Calculated properties

When the W_Hf-Ba_Hf complex in baddeleyite-type HfO2 (charge -1, spin 1/2, about C1 symmetry, nucleus: O with 1 W at 1.92 Å and 2 Hf at 2.09 to 2.19 Å, 1.92 Å from the atom with the most spin) is calculated with DD-PBE0 on HSE06 geometries, the a_iso(¹⁷O) is -3.28 MHz, the axial component of the ¹⁷O hyperfine tensor, (A∥ − A_iso)/2 is -9.47 MHz, the ¹⁷O nuclear quadrupole coupling e²Qq/h is -2.11 MHz and the integrated spin magnetization in the atom's Voronoi volume is 0.064 electrons.
We ran DD-PBE0 on HSE06 geometries on the v_Hf-Si_Hf complex in zircon-type HfSiO4 (charge 0, spin 1, about C1 symmetry, nucleus: O with 1 Si at 1.70 Å and 1 Hf at 2.38 Å, 3.08 Å from the atom with the most spin) and found that its a_iso(¹⁷O) is -21.1 MHz, its axial component of the ¹⁷O hyperfine tensor, (A∥ − A_iso)/2 is -65.9 MHz, its ¹⁷O nuclear quadrupole coupling e²Qq/h is -15.1 MHz and its integrated spin magnetization in the atom's Voronoi volume is 0.895 electrons.